- Al<sub>4</sub>CO<sub>4</sub> (space group Cmc2<sub>1</sub>, No. 36): r²SCAN shear modulus μ 73 GPa, Young's modulus of elasticity 186 GPa
- Y6Te5Se (space group C2/m): r²SCAN shear modulus μ 31 GPa, Young's modulus of elasticity 79 GPa
- ZnGa2GeN4 (space group I-42m): r²SCAN K<sub>0</sub> 193 GPa
- C15 CaPt<sub>2</sub>, (211)-oriented surface: PBEsol surface energy γ 1.6 J m⁻²
- kesterite copper zinc germanium sulfide: r²SCAN ΔE<sub>f</sub> -0.6 eV atom⁻¹
- Ca<sub>8</sub>Mg<sub>8</sub>(AsO<sub>4</sub>)<sub>7</sub>(PO<sub>4</sub>)F<sub>8</sub> (space group C2, No. 5): r2SCANh atomic volume 12 Å³/atom
- Cs<sub>3</sub>Bi<sub>2</sub>I<sub>6</sub>Cl<sub>3</sub> (space group P-3m1, No. 164), (0001)-oriented surface: r2SCAN+rVV10 IP 6.3 eV
- LaNi4Ge (space group Cmmm): r²SCAN atomic volume 15 Å³/atom
- Ga(IO<sub>3</sub>)<sub>3</sub> (space group P6<sub>3</sub>, No. 173): r²SCAN shear modulus μ 20 GPa, Young's modulus of elasticity 52 GPa
- Li<sub>2</sub>B (space group P-3m1, No. 164): r²SCAN K<sub>0</sub> 31 GPa
- Zr<sub>4</sub>Zn<sub>2</sub>O (space group Fd-3m, No. 227), (111)-oriented surface, slab: large: r²SCAN r²SCAN ΔE<sub>ads</sub>(H) -1.36 eV
- Cs<sub>2</sub>Sn<sub>2</sub>Se<sub>5</sub> (space group C2/c, No. 15): DD-r2SCANH with spin-orbit coupling calculated band gap 2.1 eV
- Zr<sub>2</sub>TiSnO<sub>8</sub> (space group P2, No. 3): HSE06 calculated smallest valence-to-conduction band separation at the same k-point 4.68 eV, calculated electronic band gap E<sub>g</sub> with SOC included 4.61 eV
- RhSn<sub>7</sub>W<sub>8</sub>O<sub>32</sub> (space group C2, No. 5), (20-1)-oriented surface: r²SCAN surface energy γ 0.5 J m⁻²
- KInO (space group C2/m, No. 12), (31-1)-oriented surface: HSE06, as a correction to r2SCAN+rVV10 (remark: about 0.9 eV less on a face of like energy) HSE06 E<sub>vac</sub> − E<sub>VBM</sub> at the most stable surface 2.86 eV, depth of the HSE06 conduction band minimum below the vacuum level 1.93 eV
- Ag<sub>2</sub>MgGeS<sub>4</sub> (space group Pc, No. 7), point defect V<sub>S</sub><sup>0</sup>, S-rich growth conditions: r²SCAN ΔE<sub>f</sub> 2.2 eV
- K2Cu2SnTe4 (space group Fmm2): HSE06 calculated band gap 1.0 eV
- TlPrS2 (space group R-3m): HSE06 (remark: 4f levels left out) calculated smallest valence-to-conduction band separation at the same k-point 3.01 eV, calculated electronic band gap E<sub>g</sub> with SOC included 2.26 eV
- Sc<sub>4</sub>Sn<sub>2</sub>C (space group I4/mmm, No. 139): r²SCAN shear modulus μ 52 GPa, Young's modulus of elasticity 129 GPa
- ordered Ga<sub>2</sub>GeTe<sub>0.125</sub>S<sub>0.875</sub> (space group I-4, No. 82), (101)-oriented surface: r²SCAN (remark: may be polar) surface energy γ 0.8 J m⁻²
- K2BiCl5 (space group Pnma): DD-RSH-CAM with spin-orbit coupling calculated band gap 4.9 eV
- BaCuScS<sub>3</sub> (space group Cmcm, No. 63): r2SCAN+rVV10 ΔE<sub>f</sub> -1.9 eV atom⁻¹
- Hg<sub>2</sub>BeTe<sub>3</sub> (space group Cc, No. 9): the study of doping limits (r2SCAN+rVV10, against HSE06's band edges) E<sub>pin</sub>(p-type) − E<sub>VBM</sub> -0.44 eV, n-type Fermi-level limit below E<sub>C</sub> 0.33 eV
- ordered Cd<sub>0.5</sub>Zn<sub>0.5</sub>SnAs<sub>2</sub> (space group I-4, No. 82): r²SCAN ΔE<sub>f</sub> -0.2 eV atom⁻¹